r2SCAN on r2SCAN+rVV10 geometries gives an N atom (bonded to 2 C and Si) of intact adsorbed SiH(NMe2)3 on bare m-ZrO2(-111) surface (adsorbate coverage of 0.75 per nm²) a Bader charge on N in the ground state of -1.54 e, a final-state partial charge on N from Bader analysis, including the charge of the core hole of -1.33 e and an adsorbate Bader electron gain in the core-hole state (overstates charge transfer) of 0.16.